{"formula": "Ni3GaTe2", "case": "isolated sheet, two monolayers stacked with a 180° twist, tellurium above nickel", "xc": "HISS", "calculated band-gap energy [eV]": 0.00}